Simulation summary

crystal; space group; system; functional; remark; net spin moment of the cell [μB]; largest spin moment on one atom [μB]
rhombohedral RbLi2YCl6; R-3; neutral point defect Li_i, supercell of 40 atoms; vdW-DF-cx; doubtful: the moment doesn't fit the electron count, so bands are partly filled on this k-mesh; 0.895; 0.173